* C2H4CdIN5 (No. 14): r²SCAN+rVV10 linear pressure coefficient of E_g 57.6 meV/GPa, calculated dE_g/d ln V -1.08 eV, calculated direct band gap deformation potential ∂E_g,dir/∂ln V -1.59 eV, modulus of hydrostatic compression 18.8 GPa
* CaLaFeVO6 (Pc): r²SCAN+U linear pressure coefficient of E_g -9.7 meV/GPa, calculated dE_g/d ln V 1.78 eV, calculated direct band gap deformation potential ∂E_g,dir/∂ln V 1.70 eV, volume dependence of the magnetic moment, ∂ln m/∂ln V 0.14, modulus of hydrostatic compression 183 GPa
* TiVMo2O6 (No. 146): r²SCAN+U linear pressure coefficient of E_g -8.4 meV/GPa, calculated dE_g/d ln V 1.63 eV, calculated direct band gap deformation potential ∂E_g,dir/∂ln V 2.01 eV, volume dependence of the magnetic moment, ∂ln m/∂ln V 0.41, modulus of hydrostatic compression 194 GPa
* Cs2CuF6 (No. 139): r2SCAN meta-GGA linear pressure coefficient of E_g -30.0 meV/GPa, calculated dE_g/d ln V 0.57 eV, calculated direct band gap deformation potential ∂E_g,dir/∂ln V 0.57 eV, volume dependence of the magnetic moment, ∂ln m/∂ln V 0.02, modulus of hydrostatic compression 19.2 GPa